First-principles data

- monoclinic Si7C (Cm): r2SCAN meta-GGA (remark: without LO-TO splitting) highest Γ-point phonon frequency 643 cm-1
- trigonal AlGa2N2P (P3m1): DFT (PBEsol) (remark: without LO-TO splitting) highest Γ-point phonon frequency 698 cm-1
- tetragonal Cu2NiTa (P4mm): HISS (remark: without LO-TO splitting) highest Γ-point phonon frequency 247 cm-1
- cubic GaCu4Sc (F-43m): PET-OMAD-S (machine-learned potential) (remark: without LO-TO splitting) highest Γ-point phonon frequency 339 cm-1